Calculated properties

crystal; space group; case; method; remark; result; measured
MnP-type NiSi; Pnma; -; GGA-PBEsol; doubtful: it includes the strain energy of another functional's geometry; ΔHf -0.58 eV per atom; formation enthalpy -20.5 kcal/mol (298 K, listed as formation energy)
orthorhombic Ba1 Hf1 O6 Sr1 Ti1; Pmm2; -; SevenNet-0 (machine-learned potential); -; ΔHf -3.28 eV per atom; -
monoclinic Al1 Ga1 Sb2; Cm; -; GGA-PBEsol; -; ΔHf -0.11 eV per atom; -
cubic Li1 Na1 Se1; F-43m; -; GGA-PBE; -; bulk modulus B 28 GPa; -
hexagonal Hf1 Zr1; P-6m2; Ta(Hf), 12.5% Ta; revPBE; -; density of states N(E) averaged over approximately EF ± 0.4 eV 1.073 states/eV per atom; -
ZrPdSn; F-43m; (110) surface, 6.7 Å film; MACE-MPA-0+D3(BJ) (machine-learned potential); -; specific surface energy 1.86 J m-2; -
monoclinic Bi3 S2 Sb1 Te4; Cm; -; PBEsol+D3(BJ); -; effective mass of electrons 0.12 m_0; -
trigonal C3 Ge1 Si3 Sn1; P3m1; -; PET-OMat-S (machine-learned potential); -; "C44 78.35 GPa; Poisson's ratio (Voigt–Reuss–Hill average) 0.243; HV (empirical estimate) 12.21 GPa"; -
wurtzite MgTe; P63mc; (10-10) surface, 7.9 Å film; HSE06@PBE; -; electron affinity χ 3.00 eV; -
trigonal S1 Se1 Sn1; P3m1; freestanding sheet, 3 layers; HSE03; -; theoretical min. direct gap 1.695 eV; -
rhombohedral Ge1 Se1 Sn1 Te1(11-20); R3m; 6.3 Å film; DFT-LDA; -; ionization energy 4.74 eV; -
InGa2AlSb4; Pmm2; neutral Al vacancy, 32-atom cell, from the pure elements; GGA-PBEsol; -; formation energy E_f 2.08 eV; -